Calculated properties

We ran r2SCAN+rVV10 on a single O adatom on Al(100) and found that its distance to the nearest Al atom (at the easiest hop's saddle) is 1.73 Å, its height above the clean surface's outermost atom (at the easiest hop's saddle) is 1.01 Å and its magnitude of its Hirshfeld spin moment (at the easiest hop's saddle) is 0.00 μB.